First-principles data

glassy In2O3, hydroxyl's O at interstitial H (charge +1)
functional: r2SCAN with half a core hole
remark: such values missed their lab check; a learned potential made the glass; some sites aren't minima in HSE06; some sites include a lasting rearrangement of the glass
shift of the centroid of the O K-edge absorption (relative to the same atom without the defect, mean over 29 sites): 1.56 eV
shift of the centroid of the O K-edge absorption (relative to the same atom without the defect, lowest of 29 sites): 1.15 eV
shift of the centroid of the O K-edge absorption (relative to the same atom without the defect, highest of 29 sites): 2.20 eV
scatter (1σ) of the shift of the centroid of the O K-edge absorption (over 29 sites): 0.23 eV
shift of the centroid of the O K-edge absorption (relative to the same atom without the defect, mean over the 6 sites where it's bonded to 2 In): 1.66 eV
shift of the centroid of the O K-edge absorption (relative to the same atom without the defect, mean over the 22 sites where it's bonded to 3 In): 1.53 eV